Computed values

crystal	symmetry	system	theory	theoretical E_gap [eV]
La4Sc	I4/mmm	(110) surface, 5.1 Å film	r²SCAN+SOC	0.0
BaSr2Mn2Si4O14	C2	-	r²SCAN	1.6
V2CoPd	P4/mmm	-	HSE12s	0.0
Sc2Bi2Sb2Te9	Cm	sheet, 1 layer	r²SCAN+D3(BJ)	1.1
Ge6SiC	R3m	(11-20) slab, 5.7 Å thick layer	rev-vdW-DF2	0.0
Y4Ru3Ni	I4/mmm	-	HSE	0.0
RaCa2As2	P-3m1	(11-20) slab, 12.2 Å thick layer	HSE	1.5
Cs2PdSe2	Immm	-	vdW-DF-cx	0.8